Calculated properties

When a freestanding HfO2 membrane with (001) faces and 6 cation layers, derived from the antipolar orthorhombic Pbca polymorph (indexing cell 10.0 Å × 5.2 Å × 5.0 Å, H2O uptake of 2 per 52 Å² per side) is calculated with r2SCAN+rVV10 (remark: not checked against measurements; the bare film is only metastable; sensitive to the arrangement of H), the change in ionisation energy from the bare film (from the bulk band edge, mean of both faces) is -0.56 eV.